Relaxed structures from a DFT study of Be on In's site at the perfect screw dislocation in InP (F-43m)

They can include metastable forms and reference structures, such as a clean host or a free molecule. Learned potentials proposed many of the starting structures, and made any amorphous part.

The defect in the dipole's cell (BeIn287P288, net moment 1 μB), relaxed in r2SCAN:
576
Lattice="22.1075 -20.4519 2.0873 21.4886 20.4519 -2.0897 0 0 16.707" pbc="T T T"
In 31.319 10.636 -1.022
P 14.399 9.721 -0.794
P 28.896 9.836 -0.794
In 14.394 7.164 -0.703
P 26.499 6.383 -0.589
P 21.651 9.802 -0.568
In 16.807 10.589 -0.635
In 24.063 10.667 -0.611
P 16.804 13.147 -0.602
In 26.463 14.104 -0.638
P 19.254 6.374 -0.541
In 21.663 7.244 -0.519
P 24.053 13.228 -0.539
In 19.209 14.02 -0.509
In 19.289 3.821 -0.379
In 26.534 3.813 -0.383
P 19.186 16.575 -0.345
In 21.585 17.458 -0.324
In 17.113 0.405 -0.043
In 24.254 0.446 0.012
In 42.37 0.416 0.028
P 21.495 20.005 -0.024
In 6.024 0.497 0.106
P 28.772 -0.307 0.196
P 26.755 -3.789 0.411
In 14.704 -3.074 0.412
P 5.919 3.036 0.415
In 37.418 3.753 0.444
In 29.142 -2.845 0.537
P 35.01 2.834 0.616
P 12.351 -4.048 0.738
In 8.328 3.85 0.678
In 12.286 -6.567 0.818
P 8.33 6.417 0.783
P 31.623 -7.203 0.861
In 32.531 7.198 0.918
P 10.747 9.783 1.018
P 32.543 9.766 1.027
In 10.747 7.216 1.131
P 9.839 -7.256 1.183
In 34.021 -6.364 1.236
P 33.976 -3.765 1.34
In 29.993 3.896 1.332
P 30.095 6.44 1.252
In 13.171 10.59 1.25
In 27.692 10.694 1.325
P 13.234 2.891 1.38
P 15.618 6.337 1.422
P 27.698 13.259 1.414
P 11.156 -0.614 1.521
In 18.029 7.2 1.531
In 25.29 7.263 1.492
P 18.021 9.759 1.469
P 25.283 9.825 1.465
In 20.43 10.629 1.522
In 15.58 14.001 1.47
P 4.945 -3.788 1.644
In 36.42 -3.031 1.639
In 7.344 -2.879 1.564
P 27.717 2.743 1.641
In 15.633 3.778 1.584
P 22.878 6.402 1.574
P 20.418 13.187 1.578
In 22.826 14.057 1.569
P 20.501 2.964 1.738
In 22.904 3.844 1.729
P 22.792 16.612 1.746
Be 27.684 0.486 1.945
P 36.229 -0.484 1.983
In 13.466 0.382 2.004
P 18.217 -0.465 2.112
P 25.628 -0.296 2.059
In 20.615 0.418 2.062
In 38.677 0.384 2.092
In 2.385 0.455 2.082
P 7.24 -0.357 2.172
P 20.807 -17.487 2.403
In 23.208 -16.599 2.411
P 23.147 -3.794 2.386
In 18.289 -3.015 2.384
In 25.542 -2.838 2.428
P 15.889 -3.895 2.525
P 38.645 2.924 2.502
In 4.719 3.877 2.521
P 23.182 -14.044 2.563
In 18.332 -13.254 2.604
In 25.59 -13.172 2.643
In 20.743 -9.809 2.612
P 20.746 -7.249 2.557
In 23.154 -6.353 2.564
P 15.919 -14.135 2.707
P 18.333 -10.693 2.666
P 25.589 -10.612 2.67
P 28.002 -7.174 2.722
In 15.894 -6.451 2.664
P 30.447 -3.742 2.713
In 11.041 -3.021 2.697
In 27.997 -9.733 2.813
P 9.555 3.125 2.839
In 33.797 3.761 2.812
In 13.477 -9.868 2.884
P 13.488 -7.311 2.92
In 30.419 -6.318 2.911
P 33.778 6.329 2.948
In 9.489 0.588 3.089
In 31.328 10.66 3.151
P 35.282 -7.304 3.299
In 8.628 -6.336 3.316
P 11.984 6.349 3.272
P 31.347 3.125 3.352
In 11.991 3.776 3.393
In 28.894 7.278 3.374
P 14.382 9.763 3.386
P 28.908 9.838 3.389
P 8.666 -3.761 3.515
In 32.811 -3.023 3.536
In 31.049 0.63 3.452
In 14.395 7.198 3.477
In 16.798 10.604 3.541
In 26.46 14.094 3.532
In 26.544 3.805 3.648
P 19.246 6.356 3.636
P 26.506 6.38 3.558
P 21.648 9.791 3.608
In 24.059 10.657 3.565
P 16.789 13.165 3.573
P 24.052 13.217 3.636
P 37.674 -3.894 3.697
P 16.858 2.919 3.72
In 21.654 7.231 3.654
In 19.198 14.031 3.67
In 3.704 -2.953 3.778
In 40.076 -3.019 3.837
P 28.766 -0.347 3.842
P 24.122 3.001 3.829
In 19.269 3.797 3.797
P 19.165 16.588 3.835
In 21.569 17.468 3.859
P 39.99 -0.469 4.11
P 21.866 -0.433 4.143
In 16.909 0.381 4.137
In 24.267 0.449 4.069
P 14.467 -0.487 4.25
P 3.536 -0.417 4.162
In 35.222 0.392 4.226
In 42.386 0.418 4.162
In 5.909 0.455 4.248
P 21.46 20.016 4.163
In 21.911 -2.977 4.449
P 24.426 -17.451 4.48
In 19.569 -16.65 4.513
P 19.512 -3.867 4.478
In 19.526 -6.421 4.64
P 26.722 -3.778 4.569
In 14.638 -3.033 4.586
In 29.093 -2.829 4.626
P 5.944 3.018 4.594
In 37.425 3.779 4.643
P 19.551 -14.092 4.676
P 26.802 -14.019 4.737
In 21.96 -13.21 4.656
P 21.955 -10.651 4.702
In 24.365 -9.773 4.743
P 17.121 -7.301 4.735
P 24.359 -7.214 4.672
P 32.906 -0.61 4.741
In 14.707 -13.285 4.832
In 17.12 -9.857 4.767
In 26.766 -6.333 4.772
P 35.021 2.897 4.843
In 29.21 -13.167 4.925
P 14.713 -10.731 4.925
P 29.207 -10.611 4.918
P 12.197 -3.78 4.887
In 8.328 3.964 4.9
P 31.632 -7.244 5.039
In 12.231 -6.374 4.986
P 8.316 6.498 4.974
In 32.547 7.209 5.086
In 31.627 -9.804 5.154
P 10.75 9.795 5.2
P 32.548 9.774 5.195
In 10.755 7.231 5.308
P 9.834 -7.223 5.363
In 34.078 -6.561 5.401
P 30.13 6.412 5.429
P 34.137 -4.04 5.488
In 13.171 10.596 5.468
In 27.68 10.693 5.494
P 13.216 2.829 5.592
In 30.108 3.85 5.551
P 15.61 6.315 5.592
P 18.018 9.755 5.638
P 25.28 9.806 5.635
P 27.679 13.249 5.593
In 7.367 -2.925 5.714
P 22.875 6.398 5.748
In 18.021 7.192 5.705
In 25.29 7.24 5.651
In 20.429 10.628 5.695
P 20.422 13.188 5.747
In 15.579 13.991 5.666
In 22.832 14.062 5.74
P 4.954 -3.804 5.813
In 36.491 -3.075 5.812
P 27.712 3.021 5.804
In 15.619 3.749 5.77
P 20.504 2.964 5.909
In 22.907 3.843 5.896
P 22.805 16.62 5.912
In 9.465 0.551 6.042
In 27.799 0.476 6.069
P 18.223 -0.476 6.201
P 36.547 -0.532 6.171
P 25.403 -0.4 6.238
In 20.616 0.416 6.181
P 7.124 -0.417 6.299
In 38.886 0.399 6.265
In 2.368 0.454 6.294
In 13.364 0.345 6.436
In 18.278 -3.02 6.538
P 20.802 -17.489 6.572
In 23.204 -16.605 6.58
P 23.114 -3.827 6.574
In 25.515 -2.933 6.628
P 23.182 -14.049 6.736
P 20.734 -7.258 6.74
In 23.141 -6.38 6.746
P 15.88 -3.907 6.655
P 38.682 2.926 6.674
In 4.714 3.877 6.671
In 18.335 -13.247 6.783
In 25.589 -13.173 6.82
P 18.331 -10.689 6.85
P 25.582 -10.616 6.843
In 20.74 -9.815 6.792
In 15.893 -6.461 6.821
P 30.395 -3.774 6.825
P 15.925 -14.115 6.9
P 27.985 -7.199 6.888
In 13.481 -9.865 7.018
In 27.994 -9.758 6.983
P 13.48 -7.308 7.015
P 32.943 -0.625 7
P 9.545 2.987 6.968
In 33.734 3.784 7.034
In 30.394 -6.337 7.061
In 11.045 -3.129 7.129
P 33.768 6.349 7.134
In 31.322 10.641 7.328
P 11.969 6.343 7.446
In 8.607 -6.357 7.506
In 32.822 -3.144 7.456
In 11.943 3.776 7.546
In 28.894 7.288 7.528
P 35.273 -7.299 7.558
P 11.158 -0.613 7.612
P 31.342 2.982 7.603
P 14.398 9.721 7.56
P 28.899 9.84 7.553
P 8.616 -3.797 7.728
P 26.497 6.417 7.748
In 14.394 7.164 7.652
In 16.806 10.589 7.719
In 24.065 10.662 7.735
In 26.463 14.105 7.713
P 19.257 6.372 7.812
In 21.665 7.242 7.831
P 21.652 9.801 7.784
P 16.802 13.147 7.752
P 24.054 13.224 7.811
In 19.208 14.02 7.846
P 37.667 -3.906 7.92
In 3.72 -2.939 7.946
P 16.892 2.932 7.901
In 26.516 3.859 7.906
In 40.065 -3.024 8.035
P 24.111 2.999 8.009
In 19.29 3.818 7.972
P 19.184 16.575 8.01
In 21.585 17.458 8.031
In 35.151 0.346 8.15
P 3.621 -0.399 8.338
P 21.777 -0.436 8.329
P 28.906 -0.409 8.262
In 17.12 0.404 8.304
In 24.171 0.452 8.287
P 21.493 20.005 8.33
P 14.784 -0.531 8.399
P 39.986 -0.48 8.367
In 42.372 0.416 8.378
In 6.023 0.497 8.46
In 31.243 0.548 8.549
In 21.881 -2.982 8.628
P 24.417 -17.448 8.657
In 19.591 -16.634 8.692
P 19.479 -3.864 8.653
In 21.969 -13.208 8.831
In 19.509 -6.42 8.818
P 26.748 -3.799 8.76
In 14.706 -3.073 8.763
P 5.918 3.037 8.768
In 37.412 3.751 8.8
P 19.562 -14.082 8.851
P 26.805 -14.017 8.914
P 21.959 -10.653 8.879
In 17.106 -9.849 8.947
In 24.368 -9.78 8.923
P 17.1 -7.29 8.915
P 24.36 -7.224 8.852
In 29.157 -2.914 8.85
In 14.697 -13.259 9.015
In 26.768 -6.352 8.95
P 35.011 2.83 8.982
In 8.328 3.851 9.032
In 29.207 -13.143 9.134
P 14.689 -10.695 9.104
P 29.212 -10.588 9.106
P 12.353 -4.046 9.09
P 8.329 6.419 9.136
P 31.623 -7.206 9.209
In 12.288 -6.564 9.17
In 31.636 -9.777 9.333
In 32.553 7.232 9.272
P 10.744 9.788 9.375
P 32.553 9.793 9.381
P 9.841 -7.252 9.535
In 10.745 7.219 9.486
In 34.024 -6.376 9.591
P 30.117 6.495 9.603
In 13.171 10.587 9.606
P 33.989 -3.783 9.691
P 13.236 2.891 9.734
In 30.122 3.962 9.673
In 27.694 10.698 9.674
P 15.62 6.337 9.776
In 25.287 7.272 9.843
P 18.022 9.758 9.822
P 25.284 9.831 9.816
P 27.699 13.262 9.765
In 15.578 13.998 9.826
In 7.344 -2.879 9.916
P 11.16 -0.612 9.875
In 15.636 3.777 9.938
P 22.879 6.402 9.928
In 18.032 7.199 9.885
In 20.432 10.628 9.875
P 20.419 13.186 9.932
In 22.828 14.053 9.922
P 4.945 -3.787 9.996
In 36.429 -3.036 9.991
P 27.745 3.015 9.991
P 20.503 2.965 10.094
In 22.904 3.846 10.086
P 22.792 16.609 10.1
P 36.257 -0.489 10.33
In 27.711 0.454 10.344
P 25.34 -0.417 10.422
In 13.473 0.382 10.358
In 20.605 0.421 10.421
In 38.695 0.385 10.442
In 2.383 0.455 10.437
P 18.212 -0.466 10.467
P 7.24 -0.356 10.525
P 23.101 -3.837 10.742
In 18.288 -3.015 10.738
P 20.807 -17.487 10.755
In 23.209 -16.599 10.764
In 25.501 -2.953 10.798
P 23.181 -14.044 10.916
P 20.727 -7.266 10.91
In 23.133 -6.389 10.919
P 15.888 -3.892 10.879
P 38.651 2.924 10.853
In 4.719 3.878 10.875
In 18.33 -13.26 10.957
In 25.589 -13.174 10.997
P 18.327 -10.7 11.019
P 25.588 -10.614 11.023
In 20.736 -9.823 10.966
In 15.896 -6.447 11.017
P 15.919 -14.137 11.062
P 28 -7.177 11.074
P 30.451 -3.748 11.059
In 11.043 -3.019 11.05
In 13.488 -9.855 11.238
In 27.995 -9.736 11.166
P 9.555 3.125 11.192
In 33.784 3.775 11.177
P 13.492 -7.301 11.274
In 30.419 -6.323 11.259
P 33.785 6.343 11.302
In 9.49 0.588 11.441
In 31.267 0.588 11.494
In 31.331 10.671 11.507
P 11.984 6.35 11.625
P 35.28 -7.307 11.659
In 8.63 -6.332 11.668
P 31.352 3.125 11.734
In 11.991 3.777 11.746
In 28.901 7.299 11.732
P 14.382 9.762 11.741
P 28.909 9.856 11.742
In 14.396 7.198 11.831
P 8.667 -3.758 11.867
In 32.824 -3.028 11.874
P 26.5 6.43 11.929
In 16.799 10.604 11.895
In 24.062 10.655 11.922
P 16.789 13.164 11.928
In 26.462 14.092 11.886
P 19.249 6.355 11.991
In 21.657 7.232 12.01
P 21.65 9.79 11.962
P 24.054 13.215 11.99
In 19.198 14.031 12.024
P 37.674 -3.896 12.055
In 3.704 -2.954 12.132
P 16.861 2.919 12.076
In 26.523 3.873 12.069
In 40.075 -3.02 12.194
P 24.123 3.002 12.19
In 19.272 3.797 12.157
P 19.164 16.588 12.191
In 21.568 17.467 12.213
P 39.99 -0.469 12.47
P 3.535 -0.418 12.516
P 21.826 -0.44 12.522
P 29.031 -0.339 12.456
In 16.915 0.382 12.498
In 42.386 0.417 12.519
In 24.206 0.458 12.511
P 21.459 20.015 12.52
P 14.472 -0.485 12.606
In 35.26 0.383 12.571
In 5.909 0.455 12.601
P 24.426 -17.451 12.834
P 19.503 -3.871 12.835
In 21.902 -2.986 12.815
In 19.573 -16.649 12.866
P 26.739 -3.783 12.934
In 14.641 -3.031 12.942
P 5.944 3.018 12.948
P 19.553 -14.091 13.03
In 21.961 -13.211 13.011
P 24.358 -7.218 13.027
In 19.523 -6.424 12.997
In 29.132 -2.867 13.013
P 32.95 -0.616 13.037
In 37.434 3.782 12.993
P 26.802 -14.018 13.091
P 21.955 -10.652 13.057
In 17.122 -9.855 13.122
In 24.365 -9.777 13.099
P 17.119 -7.3 13.09
In 26.767 -6.339 13.128
In 14.713 -13.279 13.186
P 12.199 -3.775 13.241
P 35.035 2.892 13.186
In 29.21 -13.166 13.279
P 14.716 -10.726 13.28
P 29.206 -10.609 13.273
In 12.234 -6.369 13.341
In 8.328 3.965 13.253
P 8.316 6.498 13.327
P 31.622 -7.229 13.403
In 32.544 7.218 13.435
In 31.623 -9.793 13.51
P 10.749 9.798 13.553
P 32.549 9.781 13.55
P 9.836 -7.214 13.718
In 10.754 7.233 13.66
In 34.075 -6.561 13.76
P 34.13 -4.041 13.845
P 30.125 6.435 13.788
In 13.171 10.597 13.822
P 13.216 2.828 13.944
In 30.102 3.876 13.868
P 15.611 6.315 13.945
In 27.681 10.694 13.854
P 27.679 13.25 13.949
In 25.287 7.247 14.037
P 18.019 9.754 13.991
P 25.279 9.812 14.001
In 20.43 10.628 14.048
In 15.578 13.991 14.021
In 7.368 -2.925 14.068
In 15.619 3.748 14.124
P 22.875 6.4 14.106
In 18.022 7.192 14.058
P 20.424 13.188 14.1
In 22.833 14.062 14.094
P 4.954 -3.805 14.166
In 36.486 -3.079 14.169
P 27.717 3.03 14.181
P 20.508 2.963 14.268
In 22.91 3.845 14.266
P 22.807 16.619 14.265
In 9.464 0.551 14.394
P 36.549 -0.536 14.54
P 18.224 -0.474 14.57
P 25.433 -0.395 14.617
In 20.617 0.418 14.575
In 38.888 0.398 14.629
In 2.368 0.453 14.649
In 27.834 0.495 14.566
P 7.124 -0.418 14.652
In 13.363 0.345 14.79
P 20.804 -17.489 14.926
In 23.205 -16.605 14.935
P 23.119 -3.823 14.932
In 18.278 -3.019 14.899
P 15.88 -3.906 15.011
In 25.523 -2.934 14.99
P 38.686 2.927 15.026
In 4.715 3.877 15.025
P 23.183 -14.049 15.091
In 18.339 -13.245 15.137
In 20.742 -9.813 15.147
P 20.736 -7.256 15.095
In 23.144 -6.377 15.101
In 25.59 -13.172 15.175
P 18.333 -10.687 15.205
P 25.583 -10.615 15.2
P 27.983 -7.197 15.247
In 15.895 -6.46 15.177
P 30.378 -3.755 15.227
P 15.929 -14.113 15.254
In 27.995 -9.756 15.339
P 32.923 -0.61 15.297
P 9.544 2.987 15.321
In 13.482 -9.862 15.372
P 13.481 -7.305 15.37
In 30.386 -6.324 15.432
In 33.758 3.79 15.361
In 11.045 -3.129 15.483
P 33.766 6.351 15.481
In 32.813 -3.132 15.804
P 11.97 6.342 15.796
P 35.271 -7.297 15.915
In 8.607 -6.356 15.863
In 11.943 3.775 15.898
In 28.884 7.283 15.893
P 11.156 -0.613 15.966
P 31.333 3.07 15.953
P 8.616 -3.797 16.083
P 37.663 -3.906 16.278
In 3.721 -2.94 16.299
P 16.89 2.933 16.255
In 40.061 -3.025 16.39
P 24.114 2.99 16.367
In 35.134 0.352 16.5
In 31.093 0.625 16.613
P 39.983 -0.481 16.731
P 3.622 -0.4 16.691
P 21.833 -0.424 16.7
P 14.779 -0.532 16.755
P 24.418 -17.449 17.012
In 19.595 -16.632 17.046
P 19.49 -3.858 17.008
In 21.893 -2.969 16.991
P 19.564 -14.08 17.206
In 21.97 -13.205 17.186
P 21.962 -10.648 17.234
P 24.364 -7.217 17.206
In 19.515 -6.414 17.174
P 26.806 -14.017 17.269
In 17.108 -9.846 17.302
In 24.37 -9.773 17.279
P 17.105 -7.287 17.27
In 26.77 -6.339 17.308
In 14.697 -13.256 17.367
In 29.208 -13.143 17.488
P 14.69 -10.693 17.457
P 29.213 -10.587 17.461
In 31.637 -9.775 17.688
